Simulation summary

At the r2SCAN level, cation–anion codoped Pca2₁ Hf0.5Zr0.5O2 (Ga on 6.25% of cation sites, F on 3.12% of anion sites) (σ = 0, single SQS configuration, Hf15Zr15Ga2O62F2) (remark: not checked against measurements) shows an a of 5.283 Å, a b of 5.040 Å and a lattice constant c of 5.070 Å.
According to rev-vdW-DF2, dissociation of adsorbed O2 into 2 adsorbed O atoms on Al/Sc-terminated Al3Sc(111) (remark: not checked against measurements) has an energy change of the surface reaction, each species adsorbed on its own of -5.55 eV.
According to r²SCAN+rVV10, Ti-doped polar orthorhombic Hf0.5Zr0.5O2 (Pca2₁) with Ti on 6.25% of cation sites ((001) film, equibiaxial strain -2%, one SQS realization, cell contents Hf15Zr15Ti2O64) has an ECN of Ti of 6.3, a mean bond length around Ti of 2.020 Å, an ECN of Hf of 6.8, a mean bond length around Hf of 2.115 Å, an ECN of Zr of 6.8 and a mean bond length around Zr of 2.127 Å.
According to ωB97M-V//ωB97X-D3(BJ), gaseous InH2(NMe3) (name: dihydrido(trimethylamine)indium) has a positive-ion energy change on relaxing from the neutral's geometry of -1.00 eV and an energy change of the anion on relaxation from the neutral geometry of -0.51 eV.
At the r²SCAN ΔSCF level, a Ga atom (with a share of the trapped electrons; neighbours O at 1.84, 1.84 and 1.94 Å; nearest metal Ga at 2.60 Å; 2.92 Å from the defect) at an O vacancy holding one H (charge -1; as H on metal; the missing O was bonded to 1 In, 1 Ga and 1 Zn; nearest metals Zn at 2.0 Å, In at 2.1 Å, Ga at 2.2 Å, Ga at 2.6 Å and Ga at 2.9 Å) in amorphous InGaZnO4 (remark: not checked against measurements; a learned potential made the glass; it may ionize in a larger cell; metals trap two of the electrons, and in HSE06 such forms are almost never as stable as charge +1; without the cell's charged background, about 0.2 eV higher per unit of positive charge) shows a Ga 2p binding energy relative to the average for gallium in the defect-free film of -0.68 eV.
According to LAK on r²SCAN geometries, an O atom (bonded to 2 In, 1 Ga and 1 Zn at 1.95 to 2.22 Å) in amorphous indium gallium zinc oxide with an atomic ratio of In:Ga:Zn = 4:1:1 (sample 4, generated by quenching, no defect introduced) (remark: such values missed their lab check; a learned potential made the glass; the sign means little, as η is near 1) has an oxygen-17 quadrupolar coupling C_Q of 1.37 MHz.
According to PBE0-D3(BJ)//ωB97X-D3(BJ), electron-impact dissociative attachment of IrCl2Br2 gas forming IrCl2Br and Br⁻ (remark: not checked against measurements; a ground state's spin is unsure) has a minimum energy thermochemically required for the reaction at 0 K of -1.45 eV.
At the ωB97M-V/SMD//B3LYP-D4 level, the aqueous cleavage of the In-O bond of In(OH)2(H2O)-OIn(OH)2(H2O) (a cluster model of In2O3) by oxalic acid (3 further explicit waters, etchant at 1 mol/L, a path on which the metal first binds the new group) (remark: this method missed its lab check; the change with temperature is unreliable; rough, as its top isn't a saddle; the metal has fewer neighbors than in many solids, so may react far more easily than its film; the metal may hold too few waters; ωB97M-V's barriers on metals are below measured ones; forms with a further bridge, which can be much lower, were left out) shows a Gibbs free energy barrier at 80 °C (largest rise from the reactants or any preceding minimum) of 55.2 kJ mol⁻¹ and a log10 of the Eyring rate constant per bond (s⁻¹) at 80 °C and 1 M etchant of 4.7.
According to r²SCAN+rVV10, one Ni atom on free-standing monolayer h-BN with a single B vacancy, at 6% biaxial tension (remark: this method missed its lab check) has a binding energy at the most stable site, relative to the free atom (positive = bound) of 8.10 eV, an energy relative to bulk Ni at its deepest site of -3.26 eV and a ΔE at the most stable site, relative to an adatom on the defect-free sheet of -6.98 eV.
At the RPBE + dilute-defect thermodynamics with r²SCAN vibrations level, Al_Ru–Ru_i defect pair in cubic RuAl in Pm-3m (minimum-energy arrangement from the configurations searched) (remark: not checked against measurements; uses lower magnetic states in which it wasn't relaxed) shows a log10 of the equilibrium defect concentration per lattice site at 400 °C in the stoichiometric crystal of -34.9, a log10 of the equilibrium defect site fraction (per lattice site) at 400 °C, 0.2 at.% Al excess of -32.5 and a log10 of the equilibrium defect site fraction (per lattice site) at 400 °C, 0.2 at.% Ru excess of -37.2.
According to r²SCAN on r²SCAN+rVV10 geometries, an F atom (bonded to Mo, and to Mo of the surface; F-Mo 1.96 Å, F-surface Mo 2.23 Å; one of 2 alike) of intact adsorbed MoF6 on clean Mo(110) surface (areal coverage of 0.89 per square nanometer) (remark: at best metastable, as a reacted form is lower) has a ground-state Bader charge of F of -0.69 e, a Bader charge of F with the core hole (hole charge included) of -0.05 e and a Bader electrons gained by the adsorbate upon core-hole creation (overestimates the charge transfer) of 0.63.
At the rev-vdW-DF2 level, CH3N(CH3)CH2CHN(CH3)CH3* → CH3N(CH3)CH2CN(CH3)CH3* + H* on Co(0001) (remark: this method missed its lab check) shows a reaction barrier measured from the adsorbed reactant of 0.42 eV.
According to LDA, polar orthorhombic (Pca21) ZrO2 with Sc on 6.25% of the cation sites and compensating vacancies on 1.56% of the O sites ((111) film, equibiaxial strain 0%, one SQS realization, cell contents Zr30Sc2O63) (remark: not checked against measurements) has an a of 5.199 Å, a b of 5.010 Å and a lattice constant c of 5.049 Å.
At the PBEsol (partly with r²SCAN force constants) + T-matrix and Boltzmann transport level, As on P's site in zinc-blende BP in F-43m (neutral, 1e20 defects/cm³) (remark: the same calculation in r2SCAN missed its lab check) shows an average phonon-defect scattering rate at 1.5 THz of 0.085 ns⁻¹, an average phonon-defect scattering rate at 2 THz of 0.30 ns⁻¹, an average phonon-defect scattering rate at 3 THz of 2.1 ns⁻¹, an average phonon-defect scattering rate at 4 THz of 13 ns⁻¹, an average phonon-defect scattering rate at 6 THz of 180 ns⁻¹ and an average phonon-defect scattering rate at 8 THz of 75 ns⁻¹.
At the HSE06 (partly with r²SCAN force constants) + T-matrix and Boltzmann transport level, W in an interstitial position (W(i)) in Si (with 1 × 10²⁰ cm⁻³ of charge-neutral defects) (remark: the same calculation in r2SCAN missed its lab check; from a small supercell, whose images affect the defect strongly) shows a kL (T = 300 K, boundary scattering length 20 nm) of 10.9 W/(m·K), a kL (T = 300 K, boundary scattering length 100 nm) of 17.7 W/(m·K) and a kL (T = 300 K, boundary scattering length 1000 nm) of 24.5 W/(m·K).
At the r²SCAN+rVV10 level, the ligand transfer F* + Al(CH3)3 → CH3* + AlF(CH3)2, which hands CH3 to a top Sn atom (originally bonded to 6 F) on SnF4(001) (1.65 nm² slab cell) shows a zero-point energy correction to the transition-state energy, relative to the separated reactants of 0.07 eV and a ZPVE correction to ΔE_rxn (separated products relative to separated reactants) of 0.05 eV.
At the r²SCAN+rVV10 level, wurtzite GaN containing 4.17 at.% boron relative to total cations (cell and ions relaxed to zero stress, one Ga46B2N48 SQS cell, single ferroelectric domain) shows an electronic (clamped-ion) part of the piezoelectric coefficient e33 of -0.86 C m⁻², an internal-strain term of e33 of 1.60 C m⁻² and a clamped-ion elastic modulus C33 of 479 GPa.
At the LDA level, wurtzite GaN with Y on 25% of the cation sites (stress-free, one quasi-random Ga36Y12N48 cell, uniform polarization reversal through the layered hexagonal structure) (remark: not checked against measurements) shows a ferroelectric switching barrier of 294.0 meV per formula unit and an energy of the switched state relative to the initial state, with the dopant sites unchanged of 9.2 meV per formula unit.
At the ωB97M(2)//PBE0-D3(BJ) level, the gas-phase reaction Zr(MeCp)2Me(OMe) + HF → Zr(MeCp)2F(OMe) + CH4 (remark: not checked against measurements; the reactants first form a complex; the barrier from the reactants' complex may be much higher) shows an apparent enthalpy barrier of the single step at 298 K, relative to infinitely separated reactants of 2.1 kJ mol⁻¹.
According to scalar-relativistic r²SCAN, the isolated neutral Mg–Zr diatomic system (lowest-lying state found, measured from the free-atom dissociation limit) (remark: not checked against measurements) has a two-body interaction energy at 0.2 Å separation of 9050.7 eV, a two-body interaction energy at 0.25 Å separation of 5609.7 eV, a two-body interaction energy at 0.3 Å separation of 3653.7 eV, a two-body interaction energy at 0.35 Å separation of 2500.6 eV, a two-body interaction energy at 0.4 Å separation of 1789.0 eV and a two-body interaction energy at 0.45 Å separation of 1321.9 eV.
According to HSE06 on r²SCAN+rVV10 geometries, defect-pyrochlore BaSnO3 (stress-free) (remark: not checked against measurements; the defect-pyrochlore cell's phonons weren't tested) has an energy relative to perovskite of 1284.7 meV per formula unit.
According to rev-vdW-DF2, the reaction Si(CH3)2(N(C(CH3)(NCH3))(CH3))* → Me-amd* + Si(CH3)2* on Ru(0001) (Me-amd: N,N'-dimethylacetamidinate) (remark: this method missed its lab check) has a reaction barrier measured from the adsorbed reactant of 0.41 eV.
At the HSE06 level, a native O interstitial (O(i)) in alpha-Al2O3 in R-3c (charge -1, spin 1/2, about C2 symmetry, nucleus: Al with 7 O at 1.85 to 2.14 Å, 1.85 Å from the atom with the most spin, mean of 2 alike) (remark: this charge is never the stable one; the isotropic part lacks core polarization) shows a smallest-magnitude principal value of the ²⁷Al hyperfine tensor of -31.2 MHz, an aluminum-27 A-tensor principal value ranked second by magnitude of -33.0 MHz and a largest-magnitude principal value of the ²⁷Al hyperfine tensor of -34.4 MHz.
According to transition-state theory on PBEsol with r²SCAN+rVV10's prefactor, an Au monomer at an A step, the kind with square microfacets, on Au(111) (remark: the same calculation in r2SCAN+rVV10 missed its lab check on barriers) has a terrace hopping rate per path at 25 °C of 5.2e+09 s⁻¹, a terrace hopping rate per path at 100 °C of 1.6e+10 s⁻¹ and a terrace hopping rate per path at 250 °C of 5.5e+10 s⁻¹.
According to DLPNO-CCSD(T)/CBS//B3LYP-D4 plus ωB97M-V/SMD solvation, the Si–N scission reaction between F⁻ and a water-solvated silicon nitride cluster (Si(NHSiH3)2(NH2)-NH2) (3 additional explicit H₂O, etchant at 1 mol L⁻¹, associative reaction path) (remark: this method missed its lab check; in ωB97M-V/SMD it lies below a neighboring minimum, so is no barrier from that side) has a relative free energy of the second transition structure (H transfer) at 25 °C, with the sum of the isolated reactants set to zero of 47.5 kJ mol⁻¹.
According to r2SCAN, a Zn atom (bonded to 4 O; 2.53 Å from the defect) at interstitial H (charge -1; as H on metal; nearest metals Ga at 1.8 Å, In at 1.8 Å, Zn at 2.5 Å, In at 2.8 Å and Ga at 2.8 Å) in amorphous In-Ga-Zn oxide (In:Ga:Zn = 4:2:3) (remark: not checked against measurements; a learned potential made the glass; usually not the lowest form at this charge; without the cell's charged background, about 0.2 eV higher per unit of positive charge; with the core hole its sign may differ) has an initial-state chemical shift of the Zn 1s binding energy from its mean in the defect-free film of 0.51 eV and an initial-state ΔBE(Zn 1s) vs. the same atom without the defect of 0.27 eV.
At the LAK on r²SCAN geometries level, an O atom (bonded to 1 In and 3 Zn at 1.99 to 2.11 Å) in amorphous indium gallium zinc oxide with an atomic ratio of In:Ga:Zn = 1:3:2 (sample 5, generated by quenching, no defect introduced) (remark: such values missed their lab check; a learned potential made the glass) shows an oxygen-17 quadrupolar coupling C_Q of -2.39 MHz.
According to r2SCAN, a Ga atom (bonded to 5 O; 3.69 Å from the defect) at interstitial H (charge +1; as a hydroxyl; nearest metals Ga at 2.3 Å, Ga at 2.3 Å, Ga at 2.8 Å, Ga at 2.8 Å and Ga at 3.2 Å) in a-Ga2O3 (remark: not checked against measurements; a learned potential made the glass; without the cell's charged background, about 0.2 eV higher per unit of positive charge; with the core hole its sign may differ) has an initial-state chemical shift of the Ga 1s binding energy from its mean in the defect-free film of -0.48 eV and an initial-state ΔBE(Ga 1s) vs. the same atom without the defect of 0.04 eV.
At the HSE06 level, molecular N2 trapped interstitially in an amorphous In/Ga/Zn oxide, In:Ga:Zn = 2:2:1 (at a void-edge site hosting molecular N2 at q = 0, neither N coordinated to a metal, EF = EC, N2 gas reference) (remark: a learned potential made the glass; not checked against measurements; without dispersion; one site in one model) shows a ΔEf (charge 0) of 1.49 eV.
At the r²SCAN-D4//ωB97X-D3(BJ) level, the gas-phase dissociative ionization e⁻ + NEt3 → CH3CH2N(CH2CH2)CH2CH3⁺ (rearranged) + H + 2 e⁻ (parent molecule: triethylamine) shows a minimum energy thermochemically required for the reaction at 0 K of 8.58 eV.
According to HSE06 on r²SCAN+rVV10 geometries, wurtzite AlN co-doped with Ca (16.7% of cation sites) and Zr (16.7% of cation sites) ((0001) film, equibiaxial strain +2%, one SQS realization, cell contents Al32Ca8Zr8N48) (remark: this method missed its lab check) has a computed band gap (counting any defect levels) of 2.6 eV.
At the collision-limit rate theory on PW6B95-D3(BJ)//ωB97X-D3(BJ) level, Nb(CH3)3Cl2 + AlH3 → NbH(CH3)3Cl + AlH2Cl (gas-phase ligand exchange) (remark: not checked against measurements; no saddle was found, and the real rate may be far lower) shows an upper limit to log₁₀ k at 100 °C (high-pressure limit, k in cm³ molecule⁻¹ s⁻¹) of -9.5, an upper limit to log₁₀ k at 200 °C (high-pressure limit, k in cm³ molecule⁻¹ s⁻¹) of -9.4, an upper limit to log₁₀ k at 300 °C (high-pressure limit, k in cm³ molecule⁻¹ s⁻¹) of -9.3 and an upper limit to log₁₀ k at 400 °C (high-pressure limit, k in cm³ molecule⁻¹ s⁻¹) of -9.3.